Calculated properties

Q: What does GGA-PBE give for InGaSc2O6 (R3) (remark: doubtful)?
A: The hole conductivity effective mass (directional harmonic mean) is 1.524 m_e.

Q: What does PBE+U give for CsRbNi2Cl6 (P-6m2) (remark: doubtful)?
A: The hole conductivity effective mass (directional harmonic mean) is 1.569 m_e.

Q: What does PBE+D3(BJ) give for TiBr2Cl2 (C2) (remark: doubtful)?
A: The hole conductivity effective mass (directional harmonic mean) is 1.765 m_e.

Q: What does PBE+D3(BJ) give for a freestanding sheet of WMoS4 (Pmmn) (1 layer)?
A: The hole conductivity effective mass (directional harmonic mean) is 0.496 m_e.

Task: estimate the GGA-PBE result for HfSiC2 (R3m) (remark: doubtful).
Answer: hole conductivity effective mass (directional harmonic mean) 1.255 m_e

Q: What does GLLB-SC give for Zr2SnPtS8 (C2/m)?
A: The hole conductivity effective mass (directional harmonic mean) is 0.571 m_e.

Q: What does GGA-PBEsol give for Mg2SnSiN4 (Pc) (remark: doubtful)?
A: The hole conductivity effective mass (directional harmonic mean) is 1.949 m_e.

Task: estimate the r²SCAN+rVV10 result for Zn4TiSiO8 (F-43m).
Answer: hole conductivity effective mass (directional harmonic mean) 1.221 m_e

Q: What does GGA-PBEsol give for MgZn5O6 (C2)?
A: The hole conductivity effective mass (directional harmonic mean) is 0.522 m_e, the Hill shear modulus is 40.55 GPa and the E_Hill is 111.0 GPa.

Q: What does PBE+D3(BJ) give for a freestanding sheet of As2S3 (P-1) (2 layers)?
A: The hole conductivity effective mass (directional harmonic mean) is 0.974 m_e.

Task: estimate the PBE+D3(BJ) result for a freestanding sheet of SnZnTe2 (R3m) (2 layers) (remark: doubtful: the gap is so narrow that the bands may be inverted).
Answer: hole conductivity effective mass (directional harmonic mean) 0.568 m_e

Task: estimate the DFT-LDA result for Ga2Al3AsSb4 (Imm2).
Answer: hole conductivity effective mass (directional harmonic mean) 0.076 m_e

Q: What does r2SCAN meta-GGA give for LaYCl6 (P-6) (remark: doubtful)?
A: The hole conductivity effective mass (directional harmonic mean) is 1.719 m_e.

Q: What does GGA-PBE give for Al3GaSb2As2 (Cmm2)?
A: The hole conductivity effective mass (directional harmonic mean) is 0.148 m_e.

Task: estimate the PBE+D3(BJ) result for a freestanding sheet of WMoS2Se2 (Cm) (2 layers).
Answer: hole conductivity effective mass (directional harmonic mean) 1.154 m_e

Task: estimate the PBE+D3 result for InGaS2 (P63mc).
Answer: hole conductivity effective mass (directional harmonic mean) 0.309 m_e